Calculated properties

We ran GGA-PBEsol on Ti18Al5Sn7N9 (Cm) and found that its calculated electronic band gap is 0.00 eV.
When orthorhombic Rb2CaZrO4 (Pbcm) is calculated with HSE, the calculated electronic band gap is 5.44 eV.
We ran HSE06 with spin-orbit coupling on cubic SnGe9Si6 (F-43m) and found that its calculated electronic band gap is 0.76 eV.
When Zr6Ga3Si (Amm2) is calculated with r²SCAN, the calculated electronic band gap is 0.00 eV.
We ran HSE on cubic TlInCl2 (Fm-3m) and found that its calculated electronic band gap is 2.12 eV.
We ran r2SCANh on monoclinic AgAuSe (C2/m) and found that its calculated electronic band gap is 0.95 eV.
We ran an optimally tuned hybrid with spin-orbit coupling on tetragonal GaAlSb2 (I-42d) and found that its calculated electronic band gap is 1.20 eV.
When cubic Cu5CdV2O12 (Pn-3) is calculated with r²SCAN, the calculated electronic band gap is 0.00 eV.